First-principles data

Compound & Case & Method & Remark & Result \\
\hline
gas-phase ligand exchange Ir(acac)(cod) + SiH2Cl2 → Ir(cod)Cl + SiH2ClOC(CH3)(CHC(CH3)(O)) & acac: acetylacetonate, cod: 1,5-cyclooctadiene & ωB97M-V//ωB97X-D3(BJ) & not checked against measurements; the saddle lies below the separated products & activation enthalpy at 298 K (from separated reactants, singlet path) 57.1 kJ/mol \\
the aqueous cleavage of the Ta-N bond of TaO(OH)2-NHTaO(OH)2 (a cluster model of the oxidised surface of a nitride of Ta) by HF with H3O⁺ & 3 further explicit waters, etchant at 1 mol/L, its parts already together, a path on which the metal first binds the new group & ωB97M-V/C-PCM//B3LYP-D4 & this method missed its lab check; the change with temperature is unreliable; the metal has fewer neighbors than in many solids, so may react far more easily than its film; the metal may hold too few waters; ωB97M-V's barriers on metals are below measured ones; forms with a further bridge, which can be much lower, were left out & log10 of the Eyring rate per bond in s⁻¹ (80 °C, 1 mol/L of preassociated etchant) 3.4 \\
bare Si(100), with buckled dimers (p(2×2)) & Cl atom (in ClMoO2; bonded to Mo) of the adsorbed product of the step MoO2Cl2 → MoO2Cl* + Cl*, coverage 0.85 per nm² & r2SCAN ΔSCF on r2SCAN+rVV10 geometries & its lab check passed, but had no case like this; the product may have lower forms; less sure, as electrons probably drifted into a level that the hole pulls down & core-level Cl 2p3/2 binding energy (from the vacuum level of the adsorbate-free surface, calibrated to one measured line) 203.93 eV \\
bare, unpassivated (100) TiN & surface Ti atom (bonded to 5 N, and to S of the adsorbate; 0.1 Å below the adsorbate-free surface's top heavy atom) beside intact adsorbed BuSH, coverage 0.86 per nm² & r2SCAN ΔSCF on r2SCAN+rVV10 geometries & its lab check passed, but had no case like this; its calibration, in a metal, may not carry over & core-level Ti 2p3/2 binding energy (from the Fermi level, calibrated to one measured line) 454.81 eV \\
N_O defect in a-In-Zn-O (In/Zn = 5/1) & - & HSE06 & a learned potential made the glass; not checked against measurements, and a related check on crystals missed; a single hole may be bound too weakly & standard deviation over sites of the transition level (+1/0) 0.37 eV; standard deviation over sites of the transition level (0/-1) 0.42 eV; standard deviation over sites of the transition level above valence band (+1/0) 0.43 eV; standard deviation over sites of the transition level above valence band (0/-1) 0.47 eV \\
the reaction IrH(PF3)4(g) + 9/2 O3(g) → Ir(s) + 4 POF3(g) + 9/2 O2(g) + 1/2 H2O(g) & - & CCSD(T) with measured sublimation enthalpies & - & reaction enthalpy at 298 K -17.90 eV \\
m-HfO$_2$ ($\bar{1}$11) slab in vacuum (P21/c, 6 cation layers) & bare, doped with 2 N for O and 1 O vacancy per 44 Å² cell, dopants in the outermost cation layer & r2SCAN+rVV10 & not checked against measurements & mean number of cations bound to N 3.5; mean bond length of N 2.115 Å; mean Bader charge of N -1.66 e; shortest distance from N to O vacancy 4.11 Å; shortest distance from N to N 2.71 Å; shortest distance from O vacancy to N 2.89 Å \\
gas-phase dissociative ionization e⁻ + MoO(NMe2)2 → Mo(NMe2)2⁺ + O + 2 e⁻ & - & ωB97M-V//ωB97X-D3(BJ) & not checked against measurements & thermochemical threshold energy at 0 K 12.56 eV \\